{"compound": "RbAu3Si", "space_group": "R3m", "method": "SevenNet-0 (machine-learned potential)", "elastic constant C11 [GPa]": 82.91, "elastic constant C12 [GPa]": 56.83, "elastic constant C13 [GPa]": 40.03, "elastic constant C33 [GPa]": 58.75, "elastic constant C44 [GPa]": -2.30}
{"compound": "CaPdTeO6", "space_group": "P312", "method": "HSE06 hybrid DFT", "volume [Å³/atom]": 12.9}
{"compound": "HfZrO4", "space_group": "No. 88", "method": "r2SCAN meta-GGA", "remark": "doubtful: two programs disagree under PBEsol", "mean distance to the nearest neighbour [Å]": 2.052, "mean distance from Hf to its 4 nearest neighbours [Å]": 2.046, "mean distance from Zr to its 4 nearest neighbours [Å]": 2.082}
{"compound": "SnSi2", "space_group": "No. 10", "system": "As substitutional on Si (site 2 of 4), 1 in every 16 substituted", "method": "GAM", "remark": "doubtful", "net spin moment of the cell [μB]": 0.258, "largest spin moment on one atom [μB]": 0.036}
{"compound": "KYRuH6", "space_group": "No. 216", "system": "neutral Y-on-Ru antisite, 72-atom host supercell", "method": "r2SCAN meta-GGA", "remark": "doubtful: two programs disagree under PBEsol", "largest spin moment on one atom [μB]": 0.149}
{"compound": "Pb4SnSeTe4", "space_group": "No. 166", "system": "In substitutional on Sn, 1 in every 4 substituted", "method": "GGA-PBEsol", "substitution energy [eV]": 0.27}
{"compound": "Pb2RuBiO6", "space_group": "No. 14", "system": "(001) face, film 16.6 angstroms in thickness", "method": "r2SCAN meta-GGA", "remark": "not the ground state", "largest spin moment on one atom [μB]": 1.648}
{"compound": "SrO2", "space_group": "No. 71", "system": "(100) face, film 10.5 angstroms in thickness", "method": "PBEsol+D3(BJ)", "electron affinity [eV]": 1.45}
{"compound": "SrAgBiSe3", "space_group": "No. 11", "method": "HISS+SOC", "theoretical band gap [eV]": 1.07}
{"compound": "Au3Ag2Bi3", "space_group": "No. 193", "system": "Zn substitutional on Ag, 1 in every 8 substituted", "method": "GGA-PBEsol", "substitution energy [eV]": -0.04}
{"compound": "Ba4Mo2SO7", "space_group": "No. 12", "method": "PET-MAD-S 1.6 (machine-learned potential)", "shear modulus (Hill average) [GPa]": 47.25, "Young's modulus (Hill average) [GPa]": 124.0, "highest zone-centre vibration of the computed cell [cm⁻¹]": 624.2, "energy of mixing from Ba2MoO4 and Ba2MoS4 in the I4/mmm structure [meV/atom]": 129.0, "Poisson's ratio (Hill average)": 0.313, "longitudinal speed of sound in a polycrystal [km/s]": 5.264}
{"compound": "In2BNP2", "space_group": "No. 156", "system": "Si substitutional on B, 1 in every 4 substituted", "method": "optB88-vdW", "density of states within about 0.4 eV of the Fermi level [states/eV per atom]": 0.164}
{"compound": "YScPd2", "space_group": "No. 71", "method": "GGA-PBEsol", "bulk modulus [GPa]": 110}
{"compound": "Cd2SnGeP2As2", "space_group": "No. 5", "method": "DFT-LDA", "remark": "doubtful: it includes the strain energy of another functional's geometry", "energy of mixing from CdSnPAs and CdGePAs in the I212121 structure [meV/atom]": 3.362}
{"compound": "BaAg2Al2", "space_group": "No. 139", "system": "neutral Ag vacancy, 25 atoms per supercell, pure elements as reference", "method": "r2SCAN meta-GGA", "defect formation energy [eV]": 0.89}
{"compound": "Ta3NbS10", "space_group": "No. 1", "method": "PET-OMAD-S (machine-learned potential)", "shear modulus (Hill average) [GPa]": 30.31, "Young's modulus (Hill average) [GPa]": 73.84, "highest zone-centre vibration of the computed cell [cm⁻¹]": 443.5, "energy of mixing from Ta2S5 and Nb2S5 in the C2/c structure [meV/atom]": -0.446, "Poisson's ratio (Hill average)": 0.218, "longitudinal speed of sound in a polycrystal [km/s]": 3.888}
{"compound": "MnAgAl2", "space_group": "No. 123", "system": "(110) face, film 5.9 angstroms in thickness", "method": "r2SCAN meta-GGA", "work function [eV]": 4.58}
{"compound": "MgO", "system": "Nb substitutional on Mg, with 12.5% niobium", "lab value": "undoped MgO (Fm-3m): band gap 7.7 eV (direct, optical)", "method": "HSE06 hybrid DFT", "theoretical widest gap near the Fermi level [eV]": 3.993, "theoretical gap between filled and empty levels [eV]": 1.319, "net spin moment of the cell [μB]": 3}
{"compound": "Cu2HgGeSe3Te", "space_group": "No. 8", "method": "DFT-LDA", "density of states within about 0.4 eV of the Fermi level [states/eV per atom]": 0.158}
{"compound": "SnSi2As4", "space_group": "No. 111", "system": "Al substitutional on Sn, 1 in every 4 substituted", "method": "r2SCAN meta-GGA", "lattice constant a [Å]": 5.338, "lattice constant c [Å]": 5.752, "mean distance from the doped site to its 4 nearest neighbours [Å]": 2.480, "change in volume per atom [%]": -1.862}
{"compound": "ThCr2Si2-type LaCo2Si2", "system": "neutral Co-on-Si antisite, 25-atom host supercell", "method": "r2SCAN meta-GGA", "density of states within about 0.4 eV of the Fermi level [states/eV per atom]": 0.699}
{"compound": "Ag2TeO3", "space_group": "No. 14", "system": "(001) face, film 7.2 angstroms in thickness", "method": "MS1", "remark": "doubtful: it includes the strain energy of another functional's geometry", "surface energy [J/m2]": 0.25}
{"compound": "CsK2Au3C6", "space_group": "C2/m", "method": "r2SCAN meta-GGA", "mean distance from Cs to its 8 nearest neighbours [Å]": 3.305, "mean distance from K to its 8 nearest neighbours [Å]": 3.180}
{"compound": "YZrGe", "space_group": "P4/nmm", "system": "(100) surface, 12.4 Å film", "method": "HSE06 hybrid DFT", "theoretical band gap [eV]": 0.00}
{"compound": "Ba4Au3", "space_group": "No. 2", "method": "HSE06 hybrid DFT", "density of states within about 0.4 eV of the Fermi level [states/eV per atom]": 0.597}
{"compound": "Cr2Hf2WC5", "space_group": "No. 166", "system": "vanadium substitutional on W, 1 in every 4 substituted", "method": "r2SCAN+rVV10", "density of states within about 0.4 eV of the Fermi level [states/eV per atom]": 0.327, "spin polarisation near the Fermi level [%]": 36.10, "net spin moment of the cell [μB]": 16.59, "largest spin moment on one atom [μB]": 2.203}
{"compound": "Co2FeAl", "space_group": "No. 225", "system": "Cu substitutional on Al, 1 in every 8 substituted", "method": "OFR2", "density of states within about 0.4 eV of the Fermi level [states/eV per atom]": 0.410, "spin polarisation near the Fermi level [%]": 9.00, "net spin moment of the cell [μB]": 38.56, "largest spin moment on one atom [μB]": 2.714}
{"compound": "MgCuP", "space_group": "P63mc", "method": "HSE06 hybrid DFT", "theoretical band gap [eV]": 1.01}
{"compound": "Au6Cu7", "space_group": "No. 166", "method": "GGA-PBEsol", "theoretical band gap [eV]": 0.00}
{"compound": "double perovskite Ba2EuNbO6", "space_group": "No. 87", "system": "neutral O vacancy (4-fold site), 30-atom host supercell", "method": "GGA-PBEsol", "density of states within about 0.4 eV of the Fermi level [states/eV per atom]": 0.816, "spin polarisation near the Fermi level [%]": 99.88, "net spin moment of the cell [μB]": 20, "largest spin moment on one atom [μB]": 6.443}
{"compound": "MgCd4O5", "system": "(001)-oriented slab, around 9 Å in thickness", "method": "GGA-PBEsol", "lattice constant a [Å]": 7.298, "mean distance to the nearest neighbour [Å]": 2.211, "height between the outermost atoms [Å]": 6.935}
{"compound": "RbCdSbBr6", "space_group": "No. 149", "method": "PET-OMat-S (machine-learned potential)", "shear modulus (Hill average) [GPa]": 4.07, "Young's modulus (Hill average) [GPa]": 10.85, "elastic constant C11 [GPa]": 22.66, "elastic constant C12 [GPa]": 12.45, "elastic constant C13 [GPa]": 7.55, "elastic constant C33 [GPa]": 9.78}